First-principles data

formula  symmetry  system  method  remark  result
HfZrO4  Cmmm  interstitial Ta  DD-RSH-CAM  a lower state may be missing; an unsure finite-size correction; a charge may not be stable; this method missed its lab check on levels  FWHM at room temperature of the luminescence from hole capture by a centre of charge +4 0.78 eV
GaAl7N8  Cm  Be on Ga's site, an ordered alloy  HSE06 hybrid DFT  not checked against measurements  emission bandwidth at room temperature for electron capture by a center of charge 0 0.70 eV
wurtzite GaN  P6_3mc, No. 186  substitutional Sr impurity at the Ga site  HSE06 hybrid DFT  not checked against measurements  emission bandwidth at room temperature for electron capture by a center of charge 0 0.48 eV
cubic diamond (C)  -  interstitial Ar  DD-RSH-CAM  the carriers may be the host's own; a lower state may be missing; this method missed its lab check on levels  emission bandwidth at room temperature for electron capture by a center of charge +1 0.35 eV
Al7InN8  Cm, No. 8  interstitial Cr, ordered alloy  DD-RSH-CAM  a lower state may be missing; this method missed its lab check on levels  emission bandwidth at room temperature for electron capture by a center of charge +3 0.72 eV
YAl3N4  Cm  Ti on Al's site, an ordered alloy, on the 2a site with 4 N neighbours at a mean 1.95 Å  HSE06 hybrid DFT  this method missed its lab check on levels  FWHM at room temperature of the luminescence from hole capture by a centre of charge 0 0.64 eV
sellaite (MgF2)  -  substitutional W impurity at the Mg site  HSE06 hybrid DFT  -  emission bandwidth at room temperature for electron capture by a center of charge +2 0.87 eV
3C-SiC  F-43m, No. 216  interstitial Ni  HSE06 hybrid DFT  a lower state may be missing; this method missed its lab check on levels  emission bandwidth at room temperature for electron capture by a center of charge +1 0.43 eV
alpha-Ga2O3  R-3c  Al on Ga's site  DD-RSH-CAM  a charge may not be stable  emission bandwidth at room temperature for electron capture by a center of charge +1 0.81 eV
In3AlAs4  P-43m  Mo on Al's site, an ordered alloy  DD-RSH-CAM  -  FWHM at room temperature of the luminescence from hole capture by a centre of charge 0 0.26 eV
alpha-quartz SiO2  P3221  Ce on Si's site  HSE06 hybrid DFT  not checked against measurements  FWHM at room temperature of the luminescence from hole capture by a centre of charge -1 0.81 eV
cubic SrTiO3  Pm-3m  Ru on Sr's site  DD-RSH-CAM  -  FWHM at room temperature of the luminescence from hole capture by a centre of charge +1 0.65 eV
ScAl7N8  Cm  Co on Sc's site, an ordered alloy  DD-RSH-CAM  this method missed its lab check on levels  emission bandwidth at room temperature for electron capture by a center of charge 0 0.63 eV
wurtzite AlN  -  substitutional Cr impurity at the Al site  DD-RSH-CAM  this method missed its lab check on levels  emission bandwidth at room temperature for electron capture by a center of charge +1 0.78 eV
zinc-blende ZnSe  -  interstitial Ta  DD-RSH-CAM  a lower state may be missing; this method missed its lab check on levels  FWHM at room temperature of the luminescence from hole capture by a centre of charge +1 0.34 eV
wurtzite CdSe  P63mc  interstitial W  HSE06 hybrid DFT  a lower state may be missing; this method missed its lab check on levels  FWHM at room temperature of the luminescence from hole capture by a centre of charge +2 0.44 eV